DFT results

Calculations on Be2ThN2 (space group P-3m1, No. 164) with r²SCAN yield a ρ_calc of 9.01 g/cm³, a formation energy with respect to competing phases of 243 meV atom⁻¹, a cohesive energy per atom of 5.69 eV per atom and a total DOS at the Fermi energy of 0.13 per eV per atom.